Crystal & Symmetry & System & Functional & Remark & Classical capture barrier from the configuration-coordinate curves (hole capture at charge -3) [eV] \\
\hline
HfO$_{2}$ & Pca2$_{1}$ & Hf vacancy (VHf), total magnetic moment 0 μB for q = -2 and 1 μB for q = -3, metastable configuration at q = -2 & DD-r²SCAN & a lower electronic state was found; one charge is never the lowest (negative U); one vibration describes it poorly; such barriers missed their lab check, and real ones can be far lower & 0.12 \\